First-principles data

[GGA-PBE] ordered Na0.5Li0.5SbF6 [R-3m, No. 166], +1.6% biaxial strain in the (10-10) plane: mean atomic volume = 17.6 Å3/atom